First-principles data

| Compound | Symmetry | Case | Method | Vacuum work function [eV] |
|---|---|---|---|---|
| BaPtAl<sub>2</sub> | R3m | (11-20) face, 10.9 Å thick film | optB88-vdW | 3.23 |
| Mg<sub>6</sub>Rh<sub>2</sub>Pd | P-3m1 | (10-10) face, 7.8 Å thick film | HSE06 | 3.80 |